DFT results

crystal; case; method; remark; result
rutile-phase TiO2 containing 2 Sc in place of Ti and 1 vacant O site per 8 formula units; lowest arrangement found, (101) film clamped to the lattice of IrO2, space group P1, the ideal rutile cell's axes, single domain at 0 K and fixed strain; LDA; "the same calculation in r2SCAN+rVV10 missed its lab check; undoped rutile TiO2 comes out much too soft"; "large-signal out-of-plane permittivity over ±1 MV/cm 41.4; induced out-of-plane polarisation at a field of 1 MV/cm, in the stiffer sense 3.52 μC cm⁻²; out-of-plane Wst at 1 MV/cm (stiffer field polarity) 1.75 J/cm³"
B1 MgO with 2 substitutional Be on the Mg sublattice per 16-formula-unit supercell; one quasi-random cell, (001) film clamped to the lattice of TiN, space group P1, pseudocubic axes a ≤ b, single domain at 0 K and fixed strain; r2SCAN+rVV10 with PBEsol's Born charges and ε∞; "not checked against measurements; r2SCAN+rVV10 misses the rise in permittivity seen in real (Be,Mg)O films"; "large-signal out-of-plane permittivity over ±1 MV/cm 8.63; induced out-of-plane polarisation at a field of 1 MV/cm, in the stiffer sense 0.68 μC cm⁻²; out-of-plane Wst at 1 MV/cm (stiffer field polarity) 0.33 J/cm³"
Zn-doped anatase TiO2 (1 Zn substituting for Ti and 1 interstitial Zn per 8 formula units); lowest arrangement found, stress-free, space group P1, the ideal anatase cell's axes a ≤ b, single domain at 0 K and fixed strain; GGA-PBEsol; "the same calculation in r2SCAN+rVV10 missed its lab check; the cell is polar, so this may be a frozen ferroelectric's response"; "ΔD/(ε0 ΔE) along b between E = ±1 MV/cm 54.1; electric-field-induced polarisation at 1 MV/cm along the stiffer of +b and −b 4.24 μC cm⁻²; Wst (1 MV/cm, E ∥ b, stiffer sense) 2.08 J/cm³; induced polarization ΔP at E = 1 MV/cm in the more polarizable sense of b 5.16 μC cm⁻²; stored energy density U under an electric field of 1 MV/cm in the more polarizable sense along b 2.70 J/cm³"
rutile TiO2 with 2 Sc for Ti and 2 Cl for O in 8 formula units; lowest arrangement found, stress-free, space group Imma, the ideal rutile cell's axes a ≤ b, single domain at 0 K and fixed strain; GGA-PBEsol; "the same calculation in r2SCAN+rVV10 missed its lab check; its symmetry isn't settled; undoped rutile TiO2 comes out much too soft"; "ΔD/(ε0 ΔE) along b between E = ±1 MV/cm 155; b-axis polarisation at 1 MV/cm relative to zero field 13.64 μC cm⁻²; stored energy density U under an electric field of 1 MV/cm along b 5.24 J/cm³"
perovskite BaTiO3; (001) film at -2% biaxial strain, space group P4mm, pseudocubic axes a ≤ b, single domain at 0 K and fixed strain; r2SCAN+rVV10 with PBEsol's Born charges and ε∞; "this method missed its lab check; the cell is polar, so this may be a frozen ferroelectric's response"; "large-signal out-of-plane permittivity over ±1 MV/cm 21.2; induced out-of-plane polarisation at a field of 1 MV/cm, in the stiffer sense 1.75 μC cm⁻²; out-of-plane Wst at 1 MV/cm (stiffer field polarity) 0.87 J/cm³"
coherent rutile TiO2/SiO2 multilayer with periodic (001) stacking; 7 and 1 cation planes in turn, stress-free, space group C2/m, the ideal rutile cell's axes a ≤ b, single domain at 0 K and fixed strain; GGA-PBEsol; "the same calculation in r2SCAN+rVV10 missed its lab check; undoped rutile TiO2 comes out much too soft"; "finite-field dielectric constant along the stacking direction between ±1 MV/cm 146; field-induced out-of-plane polarization at 1 MV/cm 12.83 μC cm⁻²; energy stored per unit volume at 1 MV/cm along the layer normal 6.06 J/cm³"
perovskite-type NaTaO3; stress-free, space group Pnma, pseudocubic axes a ≤ b ≤ c, single domain at 0 K and fixed strain; GGA-PBEsol; "the same calculation in r2SCAN+rVV10 missed its lab check; the soft mode is very sensitive to the pseudopotentials"; "ΔD/(ε0 ΔE) along b between E = ±1 MV/cm 135; b-axis polarisation at 1 MV/cm relative to zero field 11.86 μC cm⁻²; stored energy density U under an electric field of 1 MV/cm along b 5.26 J/cm³"
rutile-phase TiO2 containing 2 Bi in place of Ti and 1 vacant O site per 12 formula units; lowest arrangement found, stress-free, space group Pm, the ideal rutile cell's axes a ≤ b, single domain at 0 K and fixed strain; r2SCAN+rVV10 with PBEsol's Born charges and ε∞; "this method missed its lab check; the rutile cell is partly reconstructed; the rutile cell can't hold a distortion that may lower it; functionals disagree on whether it's polar; the cell is polar, so this may be a frozen ferroelectric's response; its symmetry isn't settled; undoped rutile TiO2 comes out much too soft"; "ΔD/(ε0 ΔE) along b between E = ±1 MV/cm 53.8; electric-field-induced polarisation at 1 MV/cm along the stiffer of +b and −b 4.59 μC cm⁻²; Wst (1 MV/cm, E ∥ b, stiffer sense) 2.21 J/cm³; induced polarization ΔP at E = 1 MV/cm in the more polarizable sense of b 4.76 μC cm⁻²; stored energy density U under an electric field of 1 MV/cm in the more polarizable sense along b 2.29 J/cm³"
Sc-substituted rutile TiO2 with interstitial hydrogen (8-f.u. supercell, 2 Sc_Ti, 2 H_i); lowest arrangement found, stress-free, space group P1, the ideal rutile cell's axes a ≤ b, single domain at 0 K and fixed strain; r2SCAN+rVV10 with PBEsol's Born charges and ε∞; "this method missed its lab check; undoped rutile TiO2 comes out much too soft"; "differential permittivity along c averaged over fields from −1 to +1 MV/cm 42.7; induced polarization at 1 MV/cm in the stiffer direction along the c axis 3.67 μC cm⁻²; energy storage density at 1 MV/cm in the stiffer direction along the c axis 1.82 J/cm³; dielectric polarization induced by a c-axis bias of 1 MV/cm of the softer polarity 3.72 μC cm⁻²; electrostatic energy density stored under a field of 1 MV/cm applied in the softer sense of the c axis 1.85 J/cm³"
rutile-phase TiO2 containing 2 Al in place of Ti and 1 vacant O site per 16 formula units; lowest arrangement found, (101) film clamped to the lattice of RuO2, space group P1, the ideal rutile cell's axes, single domain at 0 K and fixed strain; LDA; "the same calculation in r2SCAN+rVV10 missed its lab check; the rutile cell can't hold a distortion that may lower it; for one orientation of the dopants; the cell is polar, so this may be a frozen ferroelectric's response; undoped rutile TiO2 comes out much too soft"; "large-signal out-of-plane permittivity over ±1 MV/cm 162; induced out-of-plane polarisation at a field of 1 MV/cm, in the stiffer sense 13.99 μC cm⁻²; out-of-plane Wst at 1 MV/cm (stiffer field polarity) 6.02 J/cm³"
TiO2 anatase; (112) film at +0.5% biaxial strain, space group C2/c, the ideal anatase cell's axes a ≤ b, single domain at 0 K and fixed strain; GGA-PBEsol; the same calculation in r2SCAN+rVV10 missed its lab check; "large-signal out-of-plane permittivity over ±1 MV/cm 54.0; out-of-plane induced polarization at 1 MV/cm 4.69 μC cm⁻²; out-of-plane Wst at 1 MV/cm 2.33 J/cm³"
8-formula-unit CaTiO3 perovskite supercell with 3 Zr substituted for Ti; one quasi-random cell, stress-free, space group P1, pseudocubic axes a ≤ b ≤ c, single domain at 0 K and fixed strain; r2SCAN+rVV10 with PBEsol's Born charges and ε∞; "this method missed its lab check; the cell is polar, so this may be a frozen ferroelectric's response; r2SCAN+rVV10 overestimates undoped CaTiO3's permittivity"; "large-signal εr (E ∥ a, ±1 MV/cm) 92.7; field-induced polarization along a at 1 MV/cm (stiffer sense) 5.87 μC cm⁻²; stored energy density ∫E dP from 0 to 1 MV/cm along a, in the stiffer sense 2.79 J/cm³; field-induced polarization along a at 1 MV/cm (softer sense) 10.37 μC cm⁻²; energy storage density (ESD) at 1 MV/cm in the softer of the ±a directions 5.37 J/cm³"
rutile TiO2 with 1 Ga for Ti and 1 P for Ti in 8 formula units; lowest arrangement found, stress-free, space group P1, the ideal rutile cell's axes a ≤ b, single domain at 0 K and fixed strain; GGA-PBEsol; "the same calculation in r2SCAN+rVV10 missed its lab check; functionals give different space groups; seems to include a switch that may be irreversible; the cell is polar, so this may be a frozen ferroelectric's response; undoped rutile TiO2 comes out much too soft"; "ΔD/(ε0 ΔE) along b between E = ±1 MV/cm 102; electric-field-induced polarisation at 1 MV/cm along the stiffer of +b and −b 7.14 μC cm⁻²; Wst (1 MV/cm, E ∥ b, stiffer sense) 3.45 J/cm³; induced polarization ΔP at E = 1 MV/cm in the more polarizable sense of b 10.72 μC cm⁻²; stored energy density U under an electric field of 1 MV/cm in the more polarizable sense along b 4.00 J/cm³"
Al/P co-substituted anatase TiO2 with 1 Al and 1 P on the Ti sublattice per 8 f.u.; lowest arrangement found, stress-free, space group P1, the ideal anatase cell's axes a ≤ b, single domain at 0 K and fixed strain; r2SCAN+rVV10 with PBEsol's Born charges and ε∞; "this method missed its lab check; the cell is polar, so this may be a frozen ferroelectric's response"; "ΔD/(ε0 ΔE) along b between E = ±1 MV/cm 41.4; electric-field-induced polarisation at 1 MV/cm along the stiffer of +b and −b 3.58 μC cm⁻²; Wst (1 MV/cm, E ∥ b, stiffer sense) 1.78 J/cm³; induced polarization ΔP at E = 1 MV/cm in the more polarizable sense of b 3.58 μC cm⁻²; stored energy density U under an electric field of 1 MV/cm in the more polarizable sense along b 1.79 J/cm³"
aluminum-doped TiO2 anatase (2 Al in place of titanium and 1 vacant oxygen site in 16 formula units); one quasi-random cell, stress-free, space group P1, the ideal anatase cell's axes a ≤ b, single domain at 0 K and fixed strain; LDA; the same calculation in r2SCAN+rVV10 missed its lab check; "ΔD/(ε0 ΔE) along b between E = ±1 MV/cm 39.3; electric-field-induced polarisation at 1 MV/cm along the stiffer of +b and −b 3.34 μC cm⁻²; Wst (1 MV/cm, E ∥ b, stiffer sense) 1.67 J/cm³; induced polarization ΔP at E = 1 MV/cm in the more polarizable sense of b 3.43 μC cm⁻²; stored energy density U under an electric field of 1 MV/cm in the more polarizable sense along b 1.73 J/cm³"
(111) MgO/BeO superlattice in the rock-salt structure; 5 and 1 cation planes in turn, stress-free, space group C2/m, pseudocubic axes a ≤ b ≤ c, single domain at 0 K and fixed strain; r2SCAN+rVV10 with PBEsol's Born charges and ε∞; "not checked against measurements; r2SCAN+rVV10 misses the rise in permittivity seen in real (Be,Mg)O films"; "finite-field dielectric constant along the stacking direction between ±1 MV/cm 8.76; field-induced out-of-plane polarization at 1 MV/cm 0.69 μC cm⁻²; energy stored per unit volume at 1 MV/cm along the layer normal 0.34 J/cm³"
rutile TiO2; (110) film strained 25% of the way to the lattice of IrO2, space group P42/mnm, the ideal rutile cell's axes a ≤ b, single domain at 0 K and fixed strain; r2SCAN+rVV10 with PBEsol's Born charges and ε∞; "this method missed its lab check; functionals disagree on whether it's polar; its symmetry isn't settled; one mode may be slightly unstable; undoped rutile TiO2 comes out much too soft"; "large-signal out-of-plane permittivity over ±1 MV/cm 234; out-of-plane induced polarization at 1 MV/cm 20.62 μC cm⁻²; out-of-plane Wst at 1 MV/cm 7.62 J/cm³"
perovskite-type DyAlO3; stress-free, space group Pnma, pseudocubic axes a ≤ b ≤ c, single domain at 0 K and fixed strain; r2SCAN+rVV10 with PBEsol's Born charges and ε∞; not checked against measurements; "differential permittivity along c averaged over fields from −1 to +1 MV/cm 16.8; change in c-axis polarization from 0 to 1 MV/cm 1.40 μC cm⁻²; stored energy density ∫E dP from 0 to 1 MV/cm along c 0.70 J/cm³"
rutile-type TiO2; (110) film strained 50% of the way to the lattice of SnO2, space group Ima2, the ideal rutile cell's axes a ≤ b, single domain at 0 K and fixed strain; GGA-PBEsol; "the same calculation in r2SCAN+rVV10 missed its lab check; the cell is polar, so this may be a frozen ferroelectric's response; its symmetry isn't settled; undoped rutile TiO2 comes out much too soft"; "large-signal out-of-plane permittivity over ±1 MV/cm 59.0; out-of-plane induced polarization at 1 MV/cm 5.14 μC cm⁻²; out-of-plane Wst at 1 MV/cm 2.58 J/cm³"
rutile-phase TiO2 containing 2 La in place of Ti and 1 vacant O site per 8 formula units; lowest arrangement found, (001) film at +2% biaxial strain, space group P1, the ideal rutile cell's axes a ≤ b, single domain at 0 K and fixed strain; GGA-PBEsol; "the same calculation in r2SCAN+rVV10 missed its lab check; the rutile cell is partly reconstructed; the cell is polar, so this may be a frozen ferroelectric's response; undoped rutile TiO2 comes out much too soft"; "large-signal out-of-plane permittivity over ±1 MV/cm 33.2; induced out-of-plane polarisation at a field of 1 MV/cm, in the stiffer sense 2.80 μC cm⁻²; out-of-plane Wst at 1 MV/cm (stiffer field polarity) 1.39 J/cm³"
Sr2TiO4:Pb (Ruddlesden-Popper structure, 1 Pb in place of Sr per 4 f.u.); stress-free, space group Cm, the ideal Ruddlesden-Popper cell's axes a ≤ b, single domain at 0 K and fixed strain; r2SCAN+rVV10 with PBEsol's Born charges and ε∞; "this method missed its lab check; the cell is polar, so this may be a frozen ferroelectric's response"; "large-signal εr (E ∥ a, ±1 MV/cm) 80.2; induced dipole moment per unit volume along a at 1 MV/cm 7.01 μC cm⁻²; energy stored per unit volume at 1 MV/cm in the a direction 3.42 J/cm³"
perovskite-type KTaO3; stress-free, space group Pm-3m, pseudocubic axes a ≤ b ≤ c, single domain at 0 K and fixed strain; LDA; "the same calculation in r2SCAN+rVV10 missed its lab check; the soft mode is very sensitive to the pseudopotentials"; "differential permittivity along c averaged over fields from −1 to +1 MV/cm 121; change in c-axis polarization from 0 to 1 MV/cm 10.61 μC cm⁻²; stored energy density ∫E dP from 0 to 1 MV/cm along c 4.67 J/cm³"
Ruddlesden-Popper Sr2TiO4 with 1 Zr for Ti in 4 formula units; stress-free, space group P4/m, the ideal Ruddlesden-Popper cell's axes a ≤ b, single domain at 0 K and fixed strain; r2SCAN+rVV10 with PBEsol's Born charges and ε∞; this method missed its lab check; "ΔD/(ε0 ΔE) along b between E = ±1 MV/cm 73.8; b-axis polarisation at 1 MV/cm relative to zero field 6.45 μC cm⁻²; stored energy density U under an electric field of 1 MV/cm along b 2.98 J/cm³"
B1 MgO with 4 substitutional Be on the Mg sublattice per 16-formula-unit supercell; one quasi-random cell, (111) film at +2% biaxial strain, space group P1, pseudocubic axes a ≤ b ≤ c, single domain at 0 K and fixed strain; GGA-PBEsol; "not checked against measurements; for one orientation of the dopants; r2SCAN+rVV10 misses the rise in permittivity seen in real (Be,Mg)O films"; "large-signal out-of-plane permittivity over ±1 MV/cm 10.2; out-of-plane induced polarization at 1 MV/cm 0.81 μC cm⁻²; out-of-plane Wst at 1 MV/cm 0.41 J/cm³"
rutile-phase TiO2 containing 2 Nd in place of Ti and 1 vacant O site per 16 formula units; lowest arrangement found, stress-free, space group P1, the ideal rutile cell's axes a ≤ b, single domain at 0 K and fixed strain; GGA-PBEsol; "the same calculation in r2SCAN+rVV10 missed its lab check; the rutile cell is partly reconstructed; the rutile cell can't hold a distortion that may lower it; the field probably drives it into or near another form; the cell is polar, so this may be a frozen ferroelectric's response; undoped rutile TiO2 comes out much too soft"; "differential permittivity along c averaged over fields from −1 to +1 MV/cm 134; induced polarization at 1 MV/cm in the stiffer direction along the c axis 7.82 μC cm⁻²; energy storage density at 1 MV/cm in the stiffer direction along the c axis 3.80 J/cm³; dielectric polarization induced by a c-axis bias of 1 MV/cm of the softer polarity 15.71 μC cm⁻²; electrostatic energy density stored under a field of 1 MV/cm applied in the softer sense of the c axis 9.11 J/cm³"
perovskite CaTiO3 with 1 La for Ca and 1 Al for Ti in 8 formula units; one quasi-random cell, stress-free, space group P1, pseudocubic axes a ≤ b ≤ c, single domain at 0 K and fixed strain; GGA-PBEsol; "the same calculation in r2SCAN+rVV10 missed its lab check; the cell is polar, so this may be a frozen ferroelectric's response; r2SCAN+rVV10 overestimates undoped CaTiO3's permittivity"; "ΔD/(ε0 ΔE) along b between E = ±1 MV/cm 149; electric-field-induced polarisation at 1 MV/cm along the stiffer of +b and −b 11.47 μC cm⁻²; Wst (1 MV/cm, E ∥ b, stiffer sense) 4.39 J/cm³; induced polarization ΔP at E = 1 MV/cm in the more polarizable sense of b 14.70 μC cm⁻²; stored energy density U under an electric field of 1 MV/cm in the more polarizable sense along b 5.08 J/cm³"
perovskite-type SmAlO3; stress-free, space group Pnma, pseudocubic axes a ≤ b ≤ c, single domain at 0 K and fixed strain; GGA-PBEsol; not checked against measurements; "differential permittivity along c averaged over fields from −1 to +1 MV/cm 19.6; change in c-axis polarization from 0 to 1 MV/cm 1.64 μC cm⁻²; stored energy density ∫E dP from 0 to 1 MV/cm along c 0.82 J/cm³"
TiO2 in the rutile structure with Zr occupying 6 of the Ti sites in 8 formula units; one quasi-random cell, stress-free, space group Cm, the ideal rutile cell's axes a ≤ b, single domain at 0 K and fixed strain; LDA; "the same calculation in r2SCAN+rVV10 missed its lab check; the cell is polar, so this may be a frozen ferroelectric's response; undoped rutile TiO2 comes out much too soft"; "ΔD/(ε0 ΔE) along b between E = ±1 MV/cm 47.8; electric-field-induced polarisation at 1 MV/cm along the stiffer of +b and −b 4.07 μC cm⁻²; Wst (1 MV/cm, E ∥ b, stiffer sense) 1.99 J/cm³; induced polarization ΔP at E = 1 MV/cm in the more polarizable sense of b 4.22 μC cm⁻²; stored energy density U under an electric field of 1 MV/cm in the more polarizable sense along b 2.13 J/cm³"
rutile-type TiO2; (100) film clamped to the lattice of WO2, space group C2, the ideal rutile cell's axes, single domain at 0 K and fixed strain; r2SCAN+rVV10 with PBEsol's Born charges and ε∞; "this method missed its lab check; one mode may be slightly unstable; undoped rutile TiO2 comes out much too soft"; "large-signal out-of-plane permittivity over ±1 MV/cm 68.1; out-of-plane induced polarization at 1 MV/cm 5.94 μC cm⁻²; out-of-plane Wst at 1 MV/cm 3.00 J/cm³"
coherent rutile TiO2/ZrO2 multilayer with periodic (001) stacking; 2 and 2 cation planes in turn, stress-free, space group I-4, the ideal rutile cell's axes a ≤ b, single domain at 0 K and fixed strain; r2SCAN+rVV10 with PBEsol's Born charges and ε∞; "this method missed its lab check; undoped rutile TiO2 comes out much too soft"; "finite-field dielectric constant along the stacking direction between ±1 MV/cm 61.7; field-induced out-of-plane polarization at 1 MV/cm 5.37 μC cm⁻²; energy stored per unit volume at 1 MV/cm along the layer normal 2.68 J/cm³"
perovskite-type CaZrO3; (001) film at +1% biaxial strain, space group P21/m, pseudocubic axes a ≤ b, single domain at 0 K and fixed strain; LDA; not checked against measurements; "large-signal out-of-plane permittivity over ±1 MV/cm 27.0; out-of-plane induced polarization at 1 MV/cm 2.30 μC cm⁻²; out-of-plane Wst at 1 MV/cm 1.13 J/cm³"
gadolinium-doped TiO2 anatase (2 Gd in place of titanium and 1 vacant oxygen site in 8 formula units); lowest arrangement found, stress-free, space group P1, the ideal anatase cell's axes a ≤ b, single domain at 0 K and fixed strain; GGA-PBEsol; "the same calculation in r2SCAN+rVV10 missed its lab check; the anatase cell is probably only metastable; the anatase cell is partly reconstructed"; "differential permittivity along c averaged over fields from −1 to +1 MV/cm 23.8; induced polarization at 1 MV/cm in the stiffer direction along the c axis 2.01 μC cm⁻²; energy storage density at 1 MV/cm in the stiffer direction along the c axis 1.00 J/cm³; dielectric polarization induced by a c-axis bias of 1 MV/cm of the softer polarity 2.03 μC cm⁻²; electrostatic energy density stored under a field of 1 MV/cm applied in the softer sense of the c axis 1.01 J/cm³"